First-principles data

| Crystal | Symmetry | Case | Theory | G0W0 quasiparticle weight at the Fermi level (r2SCAN starting point) | Reduction in band dispersion at EF by G₀W₀ corrections to r²SCAN [%] | Occupied bandwidth from G₀W₀ on top of r²SCAN [eV] |
|---|---|---|---|---|---|---|
| Sc4TiTaC5 | Cm, #8 | start: r²SCAN | G₀W₀@r²SCAN | 0.70 | -7 | 4.91 |
| Rb4Ta5W10N20 | Amm2, #38 | start: r²SCAN | G₀W₀@r²SCAN | 0.71 | -16 | 2.32 |